## anatase-phase TiO2 with 1 La substituted for Ti and 1 Li inserted interstitially in a cell of 16 formula units, most favorable arrangement found, P1 symmetry, no external stress, a ≤ b in the ideal anatase frame
r2SCAN+rVV10 results
remark: not checked against measurements; the cell is polar, so this may be a frozen ferroelectric's response; includes local shifts around the defects
ionic contribution to the polarization based on formal charges: 3.5 μC cm⁻²

## SrTiO3–SrHfO3 perovskite superlattice with (110) orientation, 1/3 periodicity in cation planes, mechanically free, P21 space group, pseudocubic axes chosen so that a ≤ b
r2SCAN+rVV10 results
remark: not checked against measurements; the cell is polar, so this may be a frozen ferroelectric's response; omits the quantum motion that keeps real SrTiO3 non-polar
ionic contribution to the polarization based on formal charges: 7.0 μC cm⁻²